Simulation summary

CuAu-ordered Ga2SbAs (P-4m2) by G0W0 from r²SCAN (with r²SCAN's spin-orbit coupling added) => calculated least direct gap by G0W0 with spin-orbit coupling 0.51 eV, calculated excess of the least direct gap over the band gap by G0W0 with spin-orbit coupling 0.00 eV
Ti2GeWN6 (P21/c) by DFT (r2SCAN) => formation energy -0.9 eV per atom
Mn2Fe5GaN8 (Cm), (10-1) surface by DFT (r2SCAN) => surface energy 1.3 J/m²
Ti₄MnIn₃ (P4/mmm, tetragonal) by DFT (r2SCAN) => bulk modulus 97 GPa